Simulation summary

Calculations on tetragonal copper gold aluminum selenide (CuAuAl$_2$Se$_4$) (No. 82) with SCAN (remark: doubtful: the cell and its end members may not have kept one structure) yield a ΔE$_{mix}$ vs. I$\bar{4}$2d CuAlSe$_2$ and I$\bar{4}$2d AuAlSe$_2$ of 0.556 meV/atom.